the transition state in the aqueous cleavage of the Al-N bond of Al(NH2)2(NH3)-NHAl(NH2)2(NH3) (a cluster model of AlN) by water, 3 further explicit waters, in pure water, hydrolysis; at this point: Al-N breaks | ωB97M-V/SMD//B3LYP-D4 | Al-N Wiberg bond order (bond to the leaving group): 0.13 | intrinsic atomic orbital charge on the central Al: 1.38 e | intrinsic atomic orbital charge on the leaving N: -1.05 e
Ti diffusion along the Σ5 (310)[001] symmetric tilt grain boundary in bcc W | DFT-r2SCAN (remark: this method missed its lab check) | activation energy including any defect formation (along [001]): 3.91 eV | activation energy including any defect formation (along [1-30]): 3.91 eV | activation energy in the easiest direction minus the bulk's: -1.67 eV | activation energy in the easiest direction minus the bulk's, plus the segregation energy: -1.58 eV